First-principles data

## Ga2ScYO6 [No. 14]
DFT-PBEsol results
mean distance from the Ga site to its 4 nearest neighbours: 1.899 Å

## ordered W0.5Mo0.5S2, 2D slab, uniaxial ΔL/L_0 = +2% along the in-plane direction orthogonal to a shortest lattice vector
DFT-PBEsol results
energy relative to the unstrained cell: 4.559 meV/atom
uniaxial stress, positive in tension: 2.645 N/m

## SnSSe [No. 160], at the lattice parameters of WSSe
r²SCAN+rVV10 results
density of states within about 0.2 eV of the Fermi level: 0.505 states/eV per atom
mean Fermi velocity: 5.896 10⁵ m/s

## ordered In0.75Ga0.25P [No. 65]
DFT-PBEsol results
volume: 19 Å³ per atom

## ordered Al0.5In1.5O3 [No. 146], -1% (10-10) biaxial strain
HSE06@PBE results
calculated band gap: 3.1 eV

## B2 ZnTi [No. 221], Pmma before structural optimization
PW91 results
volume: 15 Å³ per atom

## CoZnOSe [P3m1]
DFT-PBEsol results
remark: doubtful
density of states within about 0.2 eV of the Fermi level: 0.585 states/eV per atom

## ZnBa2TeO6 [No. 225], -1% (001) biaxial strain
DFT-PBE results
energy relative to the unstrained cell: 1.055 meV/atom
mean in-plane stress, positive in tension: -1.238 GPa